First-principles data

We ran r²SCAN+rVV10 on r²SCAN geometries on rhodium interstitial in amorphous Zn2SiO4 (q = +2, E_F = E_g/2 above the VBM, average of the lowest-energy sites of all cells) (remark: not checked against measurements; a learned potential made the glass) and found that its incorporation energy with respect to bulk Rh is 1.93 eV and its solution energy relative to an isolated Rh atom is -3.86 eV. When one Ne atom in a-SnO2 (most favorable site in one cell, center to nearest glass atom 2.35 Å before insertion, shortest contact after insertion 2.45 Å for Ne–O) is calculated with rev-vdW-DF2 on r²SCAN+rVV10 geometries (remark: not checked against measurements; a learned potential made the glass), the energy of solution from the gas phase (negative if energetically favourable) is 0.71 eV. We ran PBEsol on r²SCAN geometries on an interstitial Mo solute atom in hydrogenated amorphous silicon carbonitride SiCN:H (21% H) (defect charge 0, energetically preferred site of each cell, arithmetic mean over cells) (remark: not checked against measurements; the glass is a bond-switching model; the guest binds to a flaw of the glass in some cells; the glass settled further in some cells) and found that its incorporation energy with respect to bulk Mo is 0.83 eV and its solution energy relative to an isolated Mo atom is -6.28 eV. We ran RPBE on r²SCAN geometries on a ruthenium-for-silicon substitution in orthorhombic TiSi (titanium silicide) (Pnma, No. 62) (Δμ_i ≤ 0 and vacancy E_f ≥ 0 as the only bounds on the rich limits, no limits from other compounds) (remark: not checked against measurements) and found that its heat of solution of bulk ruthenium at the Ti-rich limit is -0.03 eV and its heat of solution of bulk ruthenium at the Si-rich limit is 1.45 eV. We ran r²SCAN on r²SCAN+rVV10 geometries on one CO2 molecule in a-As2Se3 (most favorable site in one cell, center to nearest glass atom 2.96 Å before insertion, shortest contact after insertion 3.15 Å for O–As) (remark: not checked against measurements; a learned potential made the glass) and found that its energy of solution from the gas phase (negative if energetically favourable) is -0.13 eV. When Cd on Al's site in Mo3Al (Pm-3n) (rich limits set by the pure elements or spontaneous vacancies, ignoring other compounds) is calculated with RPBE on r²SCAN geometries (remark: not checked against measurements), the heat of solution of bulk cadmium at the Mo-rich limit is 1.47 eV and the heat of solution of bulk cadmium at the Al-rich limit is 2.40 eV. When an interstitial Zr solute atom in hydrogenated amorphous silicon carbonitride SiCN:H (39% H) (q = +2, E_F = E_g/2 above the VBM, average of the lowest-energy sites of all cells) is calculated with r²SCAN+rVV10 on r²SCAN geometries (remark: not checked against measurements; the glass is a bond-switching model), the incorporation energy with respect to bulk Zr is 1.90 eV and the solution energy relative to an isolated Zr atom is -4.05 eV. We ran PBEsol on r²SCAN geometries on nickel interstitial in amorphous GeSe (q = +1, E_F = E_g/2 above the VBM, average of the lowest-energy sites of all cells) (remark: not checked against measurements; a learned potential made the glass; charge or spin leaves the guest in some cells) and found that its incorporation energy with respect to bulk Ni is -0.40 eV and its solution energy relative to an isolated Ni atom is -5.86 eV. We ran RPBE on rescaled r²SCAN geometries on chlorine in an interstitial position in cubic V (Im-3m, No. 229) (minimum-energy position, CN = 6 (Cl–V), via dissociation of HCl into dissolved Cl and free H2) (remark: not checked against measurements; run without spin, though r2SCAN would give the crystal moments) and found that its solution energy without ZPE correction is 2.35 eV and its zero-point-corrected dissolution energy (zero-point term from r²SCAN) is 2.38 eV. We ran r2SCAN on Ni on Al's site in IrAl (Pm-3m) (remark: not checked against measurements; the ideal crystal is unstable in this method; may not be converged with the cell's size) and found that its heat of solution of nickel (references: bulk Ni and bulk Al) is 1.63 eV. When a lanthanum-for-hafnium substitution in hexagonal HfB2 (hafnium boride) (P6/mmm, No. 191) is calculated with RPBE on r²SCAN geometries (remark: not checked against measurements; may not be converged with the cell's size), the heat of solution of lanthanum (references: bulk La and bulk Hf) is 4.28 eV. We ran RPBE on rescaled r²SCAN geometries on one S atom captured by the Si monovacancy in hexagonal VSi2 (vanadium silicide) (P6222, No. 180) (5 V and 7 Si around S, counting Si vacancy formation relative to pure Si, S supplied by H2S with loss of H2) (remark: not checked against measurements) and found that its solution energy without ZPE correction is 1.28 eV and its zero-point-corrected dissolution energy (zero-point term from r²SCAN) is 1.20 eV. We ran r2SCAN on a gold-for-carbon substitution in trigonal W2C (tungsten carbide) (P-31m, No. 162) (most stable of the symmetry-inequivalent sites) (remark: not checked against measurements) and found that its defect formation energy of dissolved Au, carbon chemical potential from diamond, Au from its bulk is 6.00 eV. We ran r2SCAN on In on V's site in VN (P-6m2) (remark: not checked against measurements; a structure wasn't relaxed in its final electronic state) and found that its heat of solution of indium (references: bulk In and bulk V) is 6.81 eV. We ran PBEsol on r²SCAN geometries on Co on Nb's site in NbSi2 (P6222) (rich limits set by the pure elements or spontaneous vacancies, ignoring other compounds) (remark: not checked against measurements) and found that its heat of solution of bulk cobalt at the Nb-rich limit is 2.03 eV and its heat of solution of bulk cobalt at the Si-rich limit is 0.05 eV. We ran optB86b-vdW on r²SCAN geometries on a cadmium-for-ruthenium substitution in cubic RuSi (ruthenium silicide) (Pm-3m, No. 221) (remark: not checked against measurements; may not be converged with the cell's size) and found that its heat of solution of cadmium (references: bulk Cd and bulk Ru) is 4.58 eV.